1. bare (110) face of NiAl, surface Ni atom (bonded to 6 Al and 4 Ni, and to Al of the adsorbate; 0.2 Å below the adsorbate-free surface's top heavy atom) beside intact adsorbed AlHMe2, coverage 1.08 per nm²: PBEsol ΔSCF on r2SCAN+rVV10 geometries (remark: its lab check passed, but had no case like this; partly dissociated, with a bond stretched by over 18%) binding energy of the Ni 2p3/2 photoemission line (zero at the Fermi level, calibrated using one measured line) 852.84 eV, ΔBE(Ni 2p3/2) vs. the substrate peak -0.03 eV
2. bare Pnma-NiSi(010) (shortest cell edge along b), surface Ni atom (bonded to 4 Si, and to O of the adsorbate; level with the adsorbate-free surface's top heavy atom) beside reacted O3 (split into O (on Si) and 2 × O (on Ni and Si)), coverage 0.89 per nm²: r2SCAN ΔSCF on r2SCAN+rVV10 geometries (remark: its lab check passed, but had no case like this; the thin slab distorts; the surface is metastable, as it has a lower form; its calibration, in a metal, may not carry over; other products may be lower) binding energy of the Ni 2p3/2 photoemission line (zero at the Fermi level, calibrated using one measured line) 852.53 eV